According to DD-PBE0 on HSE06 geometries, S on Si's site next to Sb on Si's site in diamond cubic Si [Fd-3m] (charge 0, spin 1/2, about C3v symmetry, nucleus: Si with 4 Si at 2.35 to 2.37 Å, 3.75 Å from the atom with the most spin, mean of 6 alike) (remark: the cell is far too small for this state; the isotropic part lacks core polarization) has a Fermi-contact hyperfine coupling a for silicon-29 of -15.2 MHz and an anisotropic ²⁹Si hyperfine constant b (A∥ = a + 2b) of -0.70 MHz.
At the PBEsol on HSE06 geometries level, a Nb atom occupying a Si lattice site in 4H-SiC (4H polytype, charge -1, spin 1, on the quasi-cubic site of Si, about C3v symmetry, nucleus: Si with 4 C at 1.83 to 1.90 Å, 3.13 Å from the atom with the most spin, mean of 6 alike) (remark: the isotropic part lacks core polarization) shows a Fermi-contact hyperfine coupling a for silicon-29 of -24.6 MHz and an anisotropic ²⁹Si hyperfine constant b (A∥ = a + 2b) of -1.02 MHz.